DFT results

formula & space group & system & theory & remark & result \\
\hline
Ge$_2$TaV & R$\bar{3}$m & - & PET-OMat-S (machine-learned potential) & not the ground state & modulus of rigidity (Hill average) 41.71 GPa; VRH Young's modulus 113.8 GPa; single-crystal elastic constant C11 195.7 GPa; single-crystal elastic constant C12 93.71 GPa; single-crystal elastic constant C13 128.7 GPa; single-crystal elastic constant C33 170.5 GPa \\
ordered AlP$_{0.25}$As$_{0.75}$ & Cm & in the unit cell of Ga$_4$PAs$_3$ & DFT (r2SCAN) & doubtful & CBM effective mass 0.36 m_e \\
ordered Sc$_{0.25}$In$_{0.25}$Al$_{0.5}$N & I$\bar{4}$ & under uniaxial strain of +2.4% in the [001] direction & DFT (PBEsol) & - & lattice parameter a 4.642 Å; c lattice constant 9.290 Å; calculated density 4.475 g cm⁻³; average nearest-neighbor distance ⟨d$_{NN}$⟩ 1.961 Å; shortest N nearest-neighbour distance 1.906 Å; maximum distance from N to its first-shell neighbors 2.161 Å \\
In$_2$LaNi$_3$ & P$\bar{6}$2m & - & DFT (PBE) & - & V/N 18.4 A^3/atom \\
FeLa$_2$MnO$_6$ & Fm$\bar{3}$m & - & DFT (PBEsol) & - & N(E) within ~0.2 eV of E$_F$ 0.258 states/eV per atom; DOS spin polarization near E$_F$ -98.40 %; largest local magnetic moment (spin contribution) 3.403 Bohr magnetons \\
CdKSb & P4/nmm & +1% equibiaxial strain in (001) & PET-OMat-S (machine-learned potential) & - & lowest q = 0 optical phonon frequency ν$_{opt}$ (minus sign if imaginary) 41.86 cm⁻¹ \\
SnSi5 & P3m1 & +1.2% biaxial strain in the (0001) plane & DFT (PBEsol) & without LO-TO splitting & highest Γ-point phonon frequency 480 cm⁻¹ \\
ordered MgS$_{0.2}$Te$_{0.8}$ & R3m & - & DFT (PBE) & - & CBM effective mass 0.23 m_e \\